Computed values

1. pseudomorphic Rh on Mo(100): r2SCAN+rVV10 epitaxial strain vs. relaxed fcc (100) of the film material (tension > 0) 17.3 %, equi-biaxial in-plane strain referenced to volume-matched bcc (100) (positive = tensile) 4.5 %
2. pseudomorphic palladium on rhodium (111): r2SCAN+rVV10 epitaxial strain vs. relaxed fcc (111) of the film material (tension > 0) -2.6 %